Compound, Method, Remark, Refractive index at 1550 nm
amorphous As50Te39Se11, r²SCAN with HSE06's shift, a learned potential made the glass, 3.822